Calculated properties

GGA-PBEsol gives Fe5Ga in Cmmm a unit-cell parameter a of 3.911 Å, a cell parameter along the b axis of 11.70 Å, a unit-cell edge length c of 2.964 Å, a crystal density of 8.541 g cm⁻³ and a mean NN distance of 2.434 Å.